* interstitial H in amorphous In-Sn-O with an In/Sn atomic ratio of 9/1, 153-atom model no. 3, E_F = E_CBM, chemical potential from ½H2: HSE06 (remark: a learned potential made the glass; not checked against measurements; includes a lasting rearrangement of the glass) formation energy of a hydroxyl with two nearby trapped electrons at the most stable site in charge state -1 0.74 eV
* interstitial H in amorphous In-W-O with an In/W atomic ratio of 14/1, 156-atom model no. 4, E_F = E_CBM, chemical potential from ½H2: HSE06 (remark: a learned potential made the glass; not checked against measurements) formation energy at the most stable site in charge state +1 -1.49 eV, most-stable-site formation energy (charge -1, only hydridic H counted at -1) 0.85 eV
* interstitial H in amorphous In-Sn-O with an In/Sn atomic ratio of 5/1, mean over samples, E_F = E_CBM, vs. ½H2: HSE06 (relaxed in HSE06) (remark: a learned potential made the glass; not checked against measurements) formation energy at the most stable site in charge state +1 -1.74 eV, most-stable-site formation energy (charge -1, only hydridic H counted at -1) 1.10 eV
* interstitial H in amorphous Ga-Zn-O with an Ga/Zn atomic ratio of 2/1, 168-atom model no. 4, E_F = E_CBM, chemical potential from ½H2: DD-PBE0 (remark: a learned potential made the glass; not checked against measurements) formation energy at the most stable site in charge state +1 0.03 eV
* interstitial H in amorphous In2O3 (in cells of 150 atoms), 150-atom sample no. 3, Fermi level at the conduction band minimum, against ½H2: HSE06 (relaxed in HSE06) (remark: a learned potential made the glass; not checked against measurements) formation energy at the most stable site in charge state +1 -1.64 eV, most-stable-site formation energy (charge -1, only hydridic H counted at -1) 1.45 eV, formation energy of a hydroxyl with two nearby trapped electrons at the most stable site in charge state -1 1.34 eV
* interstitial H in a non-crystalline In-Sn-Zn mixed oxide (In:Sn:Zn = 1:1:1 by moles of metal), 150-atom model no. 5, E_F = E_CBM, chemical potential from ½H2: HISS (remark: a learned potential made the glass; not checked against measurements; includes a lasting rearrangement of the glass) formation energy of a hydroxyl with two nearby trapped electrons at the most stable site in charge state -1 -0.67 eV
* interstitial H in amorphous In-W-O with an In/W atomic ratio of 5/1, 165-atom model no. 5, E_F = E_CBM, chemical potential from ½H2: DD-PBE0 (remark: a learned potential made the glass; not checked against measurements) formation energy at the most stable site in charge state +1 -0.38 eV, most-stable-site formation energy (charge -1, only hydridic H counted at -1) 0.06 eV, formation energy of a hydroxyl with two nearby trapped electrons at the most stable site in charge state -1 -0.58 eV